Simulation summary

Compound	Symmetry	System	Method	Remark	Result
bare Cu(110)	-	etch step XeF2(g) → F (on 2 Cu) + XeF (on 2 Cu) (XeF2 breaking its Xe-F bond), 1.08 nm² cell	RPBE//r²SCAN+rVV10	not checked against measurements	ΔE from the separated reactants to the product -1.79 eV
CH₃-terminated amorphous SiO₂ (4.1 Si-CH₃ nm⁻²)	-	surface C atom (bonded to 3 H, and to C of the adsorbate; 1.2 Å below the adsorbate-free surface's top heavy atom) beside reacted tBuCOOH (turned into C6H13O2 (with CH3 from the slab, on Si)), coverage 0.69 × 10¹⁴ cm⁻²	PBEsol ΔSCF on r²SCAN+rVV10 geometries	its lab check passed, but had no case like this; one small patch, and a learned potential made the glass; other products may be lower	C 1s binding energy (referenced to the vacuum level of the adsorbate-free surface, calibrated to one measured line) 289.35 eV
surface reaction Al(C₂H₅)₃_ads → Al(C₂H₅)₂_ads + C₂H₅_ads on Al₃Ta(110), Al termination	-	-	rev-vdW-DF2	this method puts whole depositions too far uphill	reaction energy E_rxn, non-interacting separate adsorbates 0.13 eV
zirconia	Pca2₁, #29	Rh(Zr) center	r²SCAN with HSE06 band edges	-	lowest stable defect charge state -3 e
low-density amorphous InGaZnO₄ (4.75 g/cm³)	-	Ga atom (bonded to 4 O; 3.69 Å from the defect) at an O vacancy (charge +2; the missing O was bonded to 1 In and 2 Ga; nearest metals In at 2.5 Å, Ga at 2.6 Å, Ga at 2.8 Å, Zn at 3.3 Å and Zn at 3.3 Å)	DFT-r2SCAN	such values missed their lab check; a learned potential made the glass; the sign means little, as η is near 1	⁷¹Ga quadrupole coupling constant (C_Q) 11.7 MHz; quadrupolar asymmetry parameter η_Q 0.90
amorphous Al₂O₃ film surface with an areal OH density of 7.2/nm²	-	WF6 adsorbed on a full inhibitor layer of acetic acid (bound by AcOH + OH* → C2H3O2* + H2O; 5.4 per nm²), less one molecule per cell,, slab cell with a surface area of 1.11 nm²	r²SCAN+rVV10	not checked against measurements; one patch of a glass that a learned potential made; the reference layer relaxed to a lower form; the slab has a lower form	adsorption energy for molecular (undissociated) adsorption, negative if favorable -0.55 eV
hydroxylated HfO₂ (monoclinic) (001), 7.6 bridging OH/nm^2	-	reaction O-Hf(NMe2)3* + H2O → O-Hf(NMe2)2(OH)* + HNMe2 (co-reactant's ligand exchange; following O-H* + Hf(NMe2)4 → O-Hf(NMe2)3* + HNMe2; the grafted Hf is bonded to two O and one OH of the surface), lateral cell area of 1.06 nm²	ωB97M-V//r²SCAN+rVV10	not checked against measurements	adsorption energy before reaction (negative if bound) -1.03 eV; E(separated products) − E(separated reactants) -0.31 eV; ΔE_rxn from the separated reactants to the separated products, at the most favourable site found -0.93 eV; reaction energy excluding product desorption (separated reactants to adsorbed products) -1.20 eV; E_des of the gaseous product 0.90 eV
ZB indium phosphide	-	Vac(In)-Vac(P) complex, most stable configuration of each charge state	DFT-HSE06	-	defect level E(+1/0) − E_v, hydrostatic strain with ΔV/V₀ = -1.5% 0.242 eV; defect level E(+1/0) − E_v, hydrostatic strain with ΔV/V₀ = +1.5% 0.336 eV; (+1/0) transition level above the valence band maximum under -2% biaxial (001) in-plane strain, for the lowest-energy orientation 0.204 eV; (+1/0) transition level above the valence band maximum under +2% biaxial (001) in-plane strain, for the lowest-energy orientation 0.260 eV; defect level E(+1/0) − E_v in the most stable orientation, uniaxially stressed along [110] to -1% strain 0.229 eV; defect level E(+1/0) − E_v in the most stable orientation, uniaxially stressed along [110] to +1% strain 0.286 eV
diamond cubic silicon	-	Pd(Si) center, total magnetic moment 1 μB for q = +1 and 0 μB for q = 0	DD-r²SCAN	the spin is unsure; such values missed their lab check	FWHM at 0 K of the luminescence from hole capture by a centre of charge 0 0.11 eV
TiI3 adsorbed on Al-terminated γ-TiAl(110)	-	-	detailed balance with unit sticking on RPBE//rev-vdW-DF2	the same calculation in rev-vdW-DF2 missed its lab check on binding energies	log10 k_des(200 °C) in s⁻¹ -1.2; log10 k_des(300 °C) in s⁻¹ 2.1; log10 k_des(400 °C) in s⁻¹ 4.4
clean (0001) surface of ruthenium	-	Si atom (in BrSi; bonded to Br, and to 3 Ru of the surface) of reacted SiBr4 (split into BrSi (on Ru) and 3 × Br (on Ru)), coverage 0.99 × 10¹⁴ cm⁻²	r²SCAN on r²SCAN+rVV10 geometries	other products may be lower	Si Bader charge (ground state) 1.11 e; QTAIM charge of Si in the presence of the core hole, including the hole's charge 0.14 e; adsorbate Bader electron gain in the core-hole state (overstates charge transfer) 1.65
zinc-blende SiGe	F-43m	P migration by the interstitial mechanism, an ordered alloy, path: the lowest for long-range travel, charge -1	DFT-HSE06	a rival form or path lies close; not checked against measurements	ΔP_min, lowest principal value of the transition-state elastic dipole tensor less the orientational average of the ground-state one (P > 0 for expansion) -8.3 eV; middle principal value of the elastic dipole difference between the transition state and the orientational average of the ground state, positive for expansion -3.0 eV; largest principal value of the saddle-point elastic dipole tensor relative to the orientationally averaged ground-state dipole tensor (positive for lattice expansion) 11.9 eV
Mo thermal ALD on Mo(110) with Mo(CH₂CHCHCH₂)₃ as the precursor and NH₃ as the co-reactant	-	doses: 10 Pa for 2 s then 100 Pa for 10 s, with 5 s purges	a mean-field microkinetic model on rev-vdW-DF2 (worse than guessing on published processes)	this model missed its lab check; the precursor already loosens a ligand as it lands; the model has no sink for the precursor's carbon, so any that stays limits growth; no growth of Mo, with solid MoN favoured; that may be false, as this functional puts deposition too far uphill; not yet steady	net Mo deposition per ALD cycle at 100 °C 0.00 atoms/nm²
gaseous NbH	-	name: niobium monohydride	PBE0-D3(BJ)//ωB97X-D3(BJ)	not checked against measurements; a ground state's spin is unsure	AEA 0.53 eV; vertical electron detachment energy of the anion 0.53 eV
SiI₄ adsorbed on the Si-terminated (112) surface of tetragonal WSi₂	-	-	r²SCAN+rVV10//rev-vdW-DF2	the same calculation in rev-vdW-DF2 missed its lab check on binding energies; a pose with a barely broken bond is lower; some starts fell apart, so it may be short-lived	adsorption free energy in the harmonic approximation at 200 °C and 10 Pa 0.54 eV; adsorption free energy in the harmonic approximation at 300 °C and 10 Pa 0.80 eV; adsorption free energy in the harmonic approximation at 400 °C and 10 Pa 1.05 eV
180° domain wall parallel to (213̄0) in InN (wurtzite, P6_3mc)	-	kinked IDB*, kink spacing 2½ cells, migrating by kink motion, -2% biaxial strain perpendicular to the polar axis	r²SCAN+rVV10	one structure has almost no gap	mean In bond length in the bulk-like region of a domain 2.140 Å; In mean bond length (domain wall) 2.134 Å; mean bond length of In at the moving wall's transition state 2.130 Å
CuPt₇	Fm3̄m, #225	monocrystalline with (110) top facet, current flow in the plane of that facet and normal to [11̄0], zero surface specularity	r²SCAN + a Boltzmann size-effect model	not checked against measurements; its bulk resistivity comes from a calculation that missed its lab check	thin-film resistivity at 295 K and 5 nm thickness 17.6 uOhm cm; thin-film resistivity at 295 K and 10 nm thickness 13.6 uOhm cm; thin-film resistivity at 295 K and 20 nm thickness 11.6 uOhm cm
alpha-gallium nitride	-	Vac(Ga)-Vac(N) complex, charge +2, spin 1, about Cs symmetry, nucleus: Ga with 4 N at 1.87 to 1.97 Å, 4.67 Å from the atom with the most spin	r²SCAN on HSE06 geometries	-	C_Q(⁶⁹Ga) -25.1 MHz; atomic spin population (Voronoi partitioning) 0.001 electrons
β-Si3N4(0001) with 6.0 NH2 and 6.0 NH per nm²	-	etch step (*N)2SiF2 + MeOH(g) → (*N)SiF2(OCH3) + *NH (MeOH breaking the Si-N back bond; once the site has reacted with 1 HF; the site also has a dative bond to *NH2), 1.50 nm² cell	r²SCAN+rVV10	-	highest occupied level of the slab relative to the vacuum level before reaction -4.59 eV; E_LUMO − E_vac of the slab before reaction -0.72 eV; μ_⊥(TS) − μ_⊥(initial surface) per cell, positive toward the vacuum 0.28 e Å
3C-SiC	F-43m	As on Si's site	DFT-r2SCAN	-	Bader charge on As for defect charge state q = +1 1.38 e
isolated neutral Mg–Ni atom pair	-	lowest state found, referenced to the free atoms	scalar-relativistic ωB97M-V	not checked against measurements	E_int at R = 1.6 Å 3.688 eV; E_int at R = 1.8 Å 1.495 eV; E_int at R = 2 Å 0.166 eV; E_int at R = 2.2 Å -0.419 eV
wurtzite ZnO with Mg on 50% of the cation sites, with the dopants confined to every second basal plane	-	stress-free, Zn24Mg24O48 cell, uniform polarization reversal through the layered hexagonal structure	HSE06 on r²SCAN+rVV10 geometries	-	calculated electronic band gap (at the transition state) 3.49 eV
clean (100)-oriented TiN surface	-	ZrCl4 adsorbed on a full inhibitor layer of butanethiol (bound by BuSH → C4H9S* + ½ H2; 5.6 per nm²), slab cell with a surface area of 1.78 nm²	optB88-vdW//r²SCAN+rVV10	not checked against measurements; the reference layer relaxed to a lower form	adsorption energy for molecular (undissociated) adsorption, negative if favorable -0.44 eV
the gas-phase reaction Ge(NH2)4 → Ge(NH2)3 + NH2	-	-	PBE0-D3(BJ)	-	initial-state Ge-N bond length for the ligand that is lost 1.826 Å; total Wiberg-Mayer bond order to the leaving ligand 0.86; relaxed bond stiffness (inverse compliance) of the bond being cleaved 328 N/m; net Bader charge on the leaving group in the reactant -0.55 e; vertical bond dissociation energy, electronic energy only 390 kJ/mol
[TiF(H₂O)₅]3+ cation in aqueous media	-	octahedral, spin multiplicity 1	ωB97M-V/SMD//B3LYP-D4 with no outer waters	-	E_HOMO -13.833 eV; LUMO eigenvalue (state may have diffuse character) -2.535 eV; continuum-model energy of solvation -2046.1 kJ/mol; dipole moment (origin at the center of mass) 10.88 D
H-covered (0001) surface of AlN	-	reaction H* → H(g) (desorption of a radical) at a surface Al atom, 3/4 ML H, 1.00 nm² supercell	RPBE//r²SCAN+rVV10	not checked against measurements	energy change on desorption 3.51 eV
molybdenum phosphide	P6̄m2, #187	free-standing 0.92 nm diameter [10-10] nanowire, Mo₁₃P₁₃ per period, 26 atoms in total	DFT-r2SCAN	magnetic here, unlike the bulk, perhaps spuriously; functionals differ widely on its moments	DOS at E_F 0.365 states/(eV atom)
AlH(CH₃)₂(ads) on Al₃Sc(111) with Al/Sc termination	-	-	detailed balance with unit sticking on r²SCAN+rVV10//rev-vdW-DF2	the same calculation in rev-vdW-DF2 missed its lab check on binding energies; some starts fell apart, so it may be short-lived	log10 k_des(200 °C) in s⁻¹ -1.2; log10 k_des(300 °C) in s⁻¹ 2.0; log10 k_des(400 °C) in s⁻¹ 4.2
zincblende gallium phosphide	-	Sn(P) center, chemical potentials referenced to the elemental phases	DFT-HSE06	not checked against measurements	formation energy for E_F in the middle of the band gap 2.42 eV; preferred defect charge q with the electron chemical potential at mid-gap -1 e; formation energy at the VBM for charge state +1 2.58 eV; formation energy at the VBM for charge state 0 2.85 eV; formation energy at the VBM for charge state -1 3.54 eV
gaseous VS⁻	-	triplet, anion of: vanadium monosulfide	ωB97M-V//ωB97X-D3(BJ)	a ground state's spin is unsure; spin-contaminated	change in electronic energy from triplet to quintet 0.12 eV
wurtzite AlN with B on 4.17% of the cation sites and La on 4.17% of the cation sites	-	stress-free, one quasi-random Al44B2La2N48 cell	r²SCAN+rVV10	-	ρ 3.550 g/cm3; effective polar phonon frequency perpendicular to the c axis 615 cm^-1; effective polar phonon frequency for E ∥ c 566 cm^-1
face-centered cubic lead	-	-	RPBE	not checked against measurements; the lattice has imaginary phonons at 295 K in one or more functionals	ρλ at constant λ 8.76 ×10⁻¹⁶ Ω m²